{"formula": "VPd3 on ZnS(001)", "xc": "r2SCAN", "interface energy [J/m²]": 1.05}
{"formula": "AlSb(001)/RuAl interface", "xc": "r2SCAN with HSE06 band edges", "remark": "this method failed a lab check: a barrier's change between two contacts on one III–V crystal; this method failed a lab check: a barrier's change between two nitrides or other such compounds on Si or Ge", "electron barrier [eV]": 1.10, "hole barrier [eV]": 0.48}
{"formula": "Si(100)/MoNi4 interface", "xc": "r2SCAN with HSE06 band edges", "remark": "this method failed its lab check", "electron barrier [eV]": 0.44, "hole barrier [eV]": 0.68}
{"formula": "I-42d AgGaTe2(101) on Fm-3m PbS(111)", "xc": "r2SCAN+rVV10", "work of separation [J/m²]": 0.48, "shortest distance across [Å]": 2.45, "interface dipole [eV]": 1.07}